DFT results

Calculations on the band of the Hf-Cl stretch of Cl bonded to Hf (the higher in wavenumber of 2 such; one mode per cell) at the reacting site after the step Ge-O-H* + HfCl4 → Ge-O-HfCl3* + HCl (earlier: GeCl4 binds at O-H and loses Cl as HCl, then H2O replaces the grafted group's Cl with OH, releasing HCl (three times)) on Q³ α-cristobalite SiO2(101) surface (4.9 SiOH nm⁻²) (supercell cross-section 1.6 nm²) with rev-vdW-DF2 (remark: not checked against measurements; the product may have lower forms; less sure, as it couples to atoms that were held) yield an I_IR per cell (E ⊥ surface) of 32 km/mol.